Computed values

PBEsol on HSE06 geometries predicts that Pd_Si in diamond cubic silicon (charge -1, spin 1/2, about C1 symmetry, nucleus: Pd with 4 Si at 2.31 to 2.36 Å, part of the defect and with the most spin) (remark: not the lowest state that a search found; the ground state is unsure) has an integrated spin magnetization in the atom's Voronoi volume of 0.141 electrons.